Computed values

Compound & Space group & Theory & Calculated energy band gap [eV] \\
\hline
InB$_{2}$AlP$_{4}$ & Pm & vdW-DF2 & 0.52 \\